DFT results

tetragonal Sr₈Bi₄H₂O (I4/mmm, no. 139) by r2SCAN+rVV10 => Bi 6s electron count per atom (filled states) 1.8, occupied Bi 6s band center relative to the valence band maximum -9.73 eV, Bi 6p electron count per atom (filled states) 4.9, occupied Bi 6p band center relative to the valence band maximum -1.16 eV, O 2p electron count per atom (filled states) 5.4, occupied O 2p band center relative to the valence band maximum -3.20 eV
tetragonal MgGa₅Al (P4/mmm, no. 123) by r²SCAN => Ga 4s electron count per atom (filled states) 1.2, band center ε_4s − EF of occupied Ga states -5.81 eV, Ga 4p electron count per atom (filled states) 2.1, band center ε_4p − EF of occupied Ga states -3.82 eV, Al 3p electron count per atom (filled states) 1.9, band center ε_3p − EF of occupied Al states -4.54 eV
monoclinic Zr₂GaSn (P2₁/m, no. 11) by r²SCAN => Zr 4d electron count per atom (filled states) 3.1, band center ε_4d − EF of occupied Zr states -1.74 eV, Ga 4s electron count per atom (filled states) 1.1, band center ε_4s − EF of occupied Ga states -6.70 eV, Ga 4p electron count per atom (filled states) 2.4, band center ε_4p − EF of occupied Ga states -2.62 eV
monoclinic Ba₂EuNbO₆ (C2/c, no. 15) by r²SCAN => Nb 4d electron count per atom (filled states) 2.6, occupied Nb 4d band center relative to the valence band maximum -3.76 eV, O 2p electron count per atom (filled states) 5.0, occupied O 2p band center relative to the valence band maximum -2.24 eV
monoclinic La₂RuGa (P2₁/m, no. 11) by r²SCAN => La 5d electron count per atom (filled states) 2.2, band center ε_5d − EF of occupied La states -1.74 eV, La 4f electron count per atom (filled states) 0.2, band center ε_4f − EF of occupied La states -1.41 eV, Ru 4d electron count per atom (filled states) 7.4, band center ε_4d − EF of occupied Ru states -1.87 eV
monoclinic La₂NiZn (P2₁/m, no. 11) by r²SCAN => La 5d electron count per atom (filled states) 2.5, band center ε_5d − EF of occupied La states -1.60 eV, La 4f electron count per atom (filled states) 0.2, band center ε_4f − EF of occupied La states -1.33 eV, Ni 3d electron count per atom (filled states) 8.8, band center ε_3d − EF of occupied Ni states -1.92 eV
ZrPdZn (Immm) by r²SCAN => Zr 4d electron count per atom (filled states) 3.3, band center ε_4d − EF of occupied Zr states -1.92 eV, Pd 4d electron count per atom (filled states) 9.3, band center ε_4d − EF of occupied Pd states -3.27 eV, Zn 3d electron count per atom (filled states) 9.9, band center ε_3d − EF of occupied Zn states -7.22 eV
tetragonal indium tantalate (I4₁md, no. 109) by r²SCAN => In 5s electron count per atom (filled states) 0.5, occupied In 5s band center relative to the valence band maximum -5.16 eV, In 5p electron count per atom (filled states) 0.6, occupied In 5p band center relative to the valence band maximum -3.44 eV, Ta 5d electron count per atom (filled states) 2.2, occupied Ta 5d band center relative to the valence band maximum -3.72 eV
Ta4W3Rh (Pmmm) by r²SCAN => Ta 5d electron count per atom (filled states) 3.9, band center ε_5d − EF of occupied Ta states -2.61 eV, W 5d electron count per atom (filled states) 5.1, band center ε_5d − EF of occupied W states -2.30 eV, Rh 4d electron count per atom (filled states) 8.2, band center ε_4d − EF of occupied Rh states -3.62 eV
orthorhombic Y₆AgSe₄ (Cmcm, no. 63) by r2SCAN+rVV10 => Ag 4d electron count per atom (filled states) 9.7, band center ε_4d − EF of occupied Ag states -5.15 eV, Y 4d electron count per atom (filled states) 2.1, band center ε_4d − EF of occupied Y states -2.82 eV, Se 4p electron count per atom (filled states) 4.6, band center ε_4p − EF of occupied Se states -5.10 eV
monoclinic rubidium vanadium(III) diphosphate (P2₁/c, no. 14) by r2SCAN+U => O 2p electron count per atom (filled states) 5.0, occupied O 2p band center relative to the valence band maximum -4.52 eV
tetragonal DyRh₂Ge₂ (I4/mmm, no. 139) by r²SCAN => Dy 5d electron count per atom (filled states) 2.0, band center ε_5d − EF of occupied Dy states -2.93 eV, Rh 4d electron count per atom (filled states) 8.4, band center ε_4d − EF of occupied Rh states -3.18 eV, Ge 4s electron count per atom (filled states) 1.3, band center ε_4s − EF of occupied Ge states -9.76 eV
hexagonal Nd₂Mn₃Cu₉As₇ (P-6, no. 174) by r²SCAN => Nd 5d electron count per atom (filled states) 2.3, band center ε_5d − EF of occupied Nd states -3.70 eV, Mn 3d electron count per atom (filled states) 5.5, band center ε_3d − EF of occupied Mn states -3.73 eV, Cu 3d electron count per atom (filled states) 9.7, band center ε_3d − EF of occupied Cu states -3.66 eV
monoclinic C₁₃H₂₄N₂O (P2/c, no. 13) by r2SCAN+rVV10 => N 2p electron count per atom (filled states) 3.9, occupied N 2p band center relative to the valence band maximum -4.93 eV
Cs2MgInSb2 (Ibam) by r2SCAN+rVV10 => Cs 5p electron count per atom (filled states) 5.9, band center ε_5p − EF of occupied Cs states -10.57 eV, In 5s electron count per atom (filled states) 1.5, band center ε_5s − EF of occupied In states -4.99 eV, In 5p electron count per atom (filled states) 1.8, Sb 5s electron count per atom (filled states) 1.7
tetragonal Mg₅PdIn₄ (P4/mmm, no. 123) by r²SCAN => Pd 4d electron count per atom (filled states) 9.7, band center ε_4d − EF of occupied Pd states -3.33 eV, In 5s electron count per atom (filled states) 1.4, band center ε_5s − EF of occupied In states -5.48 eV, In 5p electron count per atom (filled states) 2.8, band center ε_5p − EF of occupied In states -3.05 eV
tetragonal IrCuGa₄ (I4₁/amd, no. 141) by r²SCAN => Ga 4p electron count per atom (filled states) 2.0, band center ε_4p − EF of occupied Ga states -3.89 eV
cubic ScCoBi (F-43m, no. 216) by r²SCAN => Bi 6p electron count per atom (filled states) 3.8, band center ε_6p − EF of occupied Bi states -3.30 eV
cubic Li₃Hg (Fm-3m, no. 225) by r²SCAN => Hg 5d electron count per atom (filled states) 10, band center ε_5d − EF of occupied Hg states -7.53 eV
monoclinic Mg₈IrGe₂ (C2/m, no. 12) by r²SCAN => Ir 5d electron count per atom (filled states) 8.8, band center ε_5d − EF of occupied Ir states -2.39 eV, Ge 4s electron count per atom (filled states) 1.8, band center ε_4s − EF of occupied Ge states -8.67 eV, Ge 4p electron count per atom (filled states) 4.5, band center ε_4p − EF of occupied Ge states -2.77 eV
orthorhombic Zr₃Rh₂PdZnIn₂ (Amm2, no. 38) by r²SCAN => Zn 3d electron count per atom (filled states) 9.9, band center ε_3d − EF of occupied Zn states -7.17 eV, In 5s electron count per atom (filled states) 1.1, band center ε_5s − EF of occupied In states -6.17 eV, In 5p electron count per atom (filled states) 2.4, band center ε_5p − EF of occupied In states -2.78 eV
orthorhombic Tm₂Ni₃B₆ (Cmmm, no. 65) by r²SCAN => Tm 5d electron count per atom (filled states) 2.1, band center ε_5d − EF of occupied Tm states -3.95 eV, Ni 3d electron count per atom (filled states) 8.7, band center ε_3d − EF of occupied Ni states -2.70 eV, B 2p electron count per atom (filled states) 2.6, band center ε_2p − EF of occupied B states -4.39 eV
RbTl2HgBr5 (I4/mcm) by r2SCAN+rVV10 => Rb 4p electron count per atom (filled states) 6.0, occupied Rb 4p band center relative to the valence band maximum -9.78 eV, Tl 6s electron count per atom (filled states) 1.9, occupied Tl 6s band center relative to the valence band maximum -3.64 eV, Tl 6p electron count per atom (filled states) 0.9, Hg 5d electron count per atom (filled states) 10
orthorhombic CaPdBi₂ (Cmcm, no. 63) by r2SCAN+rVV10 => Pd 4d electron count per atom (filled states) 9.4, band center ε_4d − EF of occupied Pd states -3.11 eV, Bi 6s electron count per atom (filled states) 1.9, band center ε_6s − EF of occupied Bi states -11.08 eV, Bi 6p electron count per atom (filled states) 3.6, band center ε_6p − EF of occupied Bi states -3.03 eV